Within GGA-PBEsol, Pb₃Cd₃SeTe₅ in #8 is found to have a cell parameter a of 18.69 angstrom, a b lattice parameter of 4.447 angstrom, a cell parameter along the c axis of 8.911 angstrom, a density of 7.738 g/cm³, a mean nearest-neighbor separation of 2.912 angstrom and a cell angle beta (conventional cell) of 103.8 °. Within SevenNet-l3i5 (machine-learned potential), CsPdO₆I in #149 is found to have a K0 of 40 GPa. W₃CrO₁₂ in #8 was studied in AM05 (remark: doubtful: the cells may differ in a second way, such as a distortion that only some of them made, so their differences needn't come from the stated change), where its calculated lowest direct bandgap equals 1.294 eV. ordered Ga₀.₂₅Al₀.₇₅P₀.₅As₀.₅ in #35 was studied in SevenNet-l3i5 (machine-learned potential), where its energy per atom referenced to the Amm2 atomic arrangement equals 0.932 meV atom⁻¹. Mn4FePtPd4 in P4mm was studied in HISS (remark: not the ground state), where its total magnetic moment per atom equals 2.26 μB per atom. ordered In₀.₅Al₀.₅P₀.₅As₀.₅ in #156 was studied in GW (G0W0 from PBE), where its calculated lowest direct bandgap equals 1.895 eV. Cr₃Cu in #65 was studied in GGA-PBEsol, where its K0 equals 244 GPa. Within r²SCAN, Mg3Hg4STe6 in R3m is found to have a calculated bandgap energy of 0.47 eV.